DFT (PBE) run on dhcp Co, (0001) face, slab thickness = 18.2 Å finished: net magnetic moment = 1.65 μB/atom
hybrid DFT (HSE06) run on orthorhombic GeSc2Se2Te2 in Imm2, orthorhombic, (100) face, slab thickness = 8.5 Å finished: electron affinity = 3.77 eV
DFT (r2SCAN) run on epsilon-FeSi-type NiSi, (001) face, slab thickness = 4.5 Å finished: work function = 4.81 eV; vs experiment: NiSi (Pnma): work function = 4.84 eV
DFT (LDA) run on rutile-type SiO2, (100) face, slab thickness = 18.9 Å finished: electron affinity = 4.16 eV; vs experiment: SiO2 (amorphous): electron affinity = 0.9 eV (298 K)
DFT (PBE) run on B20 OsSi finished: formation energy = -0.36 eV/atom; vs experiment: formation enthalpy = -65.2 kJ/mol (298 K)
optB88-vdW run on GeBiInSe4, sheet finished: electron affinity = 5.26 eV
DFT (LDA) run on ScInAlN3 in P3m1, neutral N vacancy (next to 3 Al and 3 In), 24-atom cell, from the pure elements finished: formation energy = 3.02 eV
DFT (PBE) run on trigonal CdHgZnSe3 in P3m1, trigonal, (11-20) face, slab thickness = 6.4 Å finished: ionization energy = 5.58 eV
DFT (r2SCAN) run on hexagonal Mg7Zn in P-6m2, hexagonal finished: volume = 21.2 Å³/atom
LAK run on trigonal MoAlSi in P3_212, trigonal (remark: doubtful: it includes the strain energy of another functional's geometry) finished: formation energy = -0.37 eV/atom
hybrid DFT (HSE06) run on monoclinic Ge2STe in Pm, monoclinic, aluminum incorporated on the germanium sublattice (2-fold site), 1 in every 16, with +0.8% equibiaxial strain parallel to (001) in the ordered crystal's frame finished: calculated gap between filled and empty levels = 0.000 eV
PET-MAD-S 1.6 (machine-learned potential) run on PdCoOSe in R3m finished: shear modulus (Hill average) = 45.83 GPa, Young's modulus (Hill average) = 124.1 GPa, elastic constant C11 = 180.8 GPa, elastic constant C12 = 94.61 GPa, elastic constant C13 = 92.86 GPa, elastic constant C33 = 441.7 GPa
DFT (LDA) run on orthorhombic Re2AlB2 in Cmmm, orthorhombic finished: density of states within about 0.2 eV of the Fermi level = 0.300 states/eV per atom
PET-MAD-S 1.6 (machine-learned potential) run on monoclinic PdPt3GeSi3 in Pm, monoclinic finished: formation energy = -0.61 eV/atom
DFT (r2SCAN) run on trigonal YPtIn in P31m, trigonal, neutral platinum vacancy (next to 3 In and 6 Y), calculated in a cell of 27 atoms finished: mean outward shift of the defect site's first shell of neighbours = 0.023 Å, largest shift of a host atom = 0.064 Å
rev-vdW-DF2 run on hexagonal TaSSe in P6_3mc, hexagonal, neutral tantalum vacancy, calculated in a cell of 24 atoms finished: density of states within about 0.4 eV of the Fermi level = 0.548 states/eV per atom
DFT (r2SCAN) run on tetragonal SrCu2Sb2 in P4/nmm, tetragonal, (100) face, slab thickness = 11.5 Å finished: density of states within about 0.2 eV of the Fermi level = 0.295 states/eV per atom
PBE+D3 run on Al3BN4, free-standing 2D crystal finished: mean in-plane Young's modulus of the sheet = 135.8 N/m
PET-OMAD-S (machine-learned potential) run on MoSn3S8 in R-3m, P substituting for S (next to 3 Sn), 1 in 16 finished: substitution energy = 1.41 eV
DFT (PBE) run on monoclinic Ni2GeSi in P2_1/m, monoclinic finished: volume = 13.0 Å³/atom
DFT (PBEsol) run on trigonal Ru2Ir5Co5 in P3m1, trigonal, platinum incorporated on the iridium sublattice (site 1 of 5), doped with 20% platinum finished: lattice constant a = 2.660 Å, lattice constant c = 24.88 Å, mean distance from the doped site to its 12 nearest neighbours = 2.644 Å, change in volume per atom = 0.925 %
mBJ run on Sn2GeZnO4 in Pm finished: hole mass (harmonic mean over directions) = 0.710 m_e
PET-OMat-S (machine-learned potential) run on Pb2SSe in P4/mmm finished: volume = 28.6 Å³/atom
PBE+D3(BJ) run on rhombohedral In2SeS in R3m, rhombohedral, free-standing 2D crystal, 4L (remark: doubtful) finished: ionization energy = 5.93 eV
MACE-MPA-0 (machine-learned potential) run on tetragonal ZrTaC2 in P4/mmm, tetragonal, (110) face, slab thickness = 4.6 Å finished: surface energy = 2.02 J/m2
DFT (LDA) run on MnCu2 in P-3m1, (0001) surface, 6.2 Å film (remark: doubtful) finished: mean distance to the nearest neighbour = 2.430 Å, distance between the film's outermost nuclei = 4.132 Å, shortest distance between two atoms = 2.430 Å
optB88-vdW run on rhombohedral SnBiSbTe4 in R3m, rhombohedral (remark: doubtful: the gap is so narrow that the bands may be inverted) finished: mean electron effective mass = 0.11 m_e
DFT (LDA) run on Sb2Se2Te, neutral Sb vacancy in a sheet, 35-atom cell (remark: doubtful) finished: work function = 5.80 eV
DFT (r2SCAN) run on hexagonal MoB2 in P6_3/mmc, hexagonal, neutral boron vacancy (site 2 of 3), calculated in a cell of 48 atoms finished: density of states within about 0.4 eV of the Fermi level = 0.286 states/eV per atom
HSE06@PBE run on InGaAl2N4 in P-42m, neutral In vacancy, 32-atom cell finished: calculated gap between filled and empty levels = 1.012 eV, net spin moment of the cell = 3 μB, largest spin moment on one atom = 0.231 μB
WC run on monoclinic Ge2SeTe in Cm, monoclinic, (010) face, slab thickness = 8.1 Å (remark: doubtful: it includes the strain energy of another functional's geometry) finished: surface energy = 0.42 J/m2
DFT (r2SCAN) run on CuPt-type InGaAs2, (11-20) face, slab thickness = 10.6 Å (remark: doubtful: it includes the strain energy of another functional's geometry) finished: surface energy = 0.58 J/m2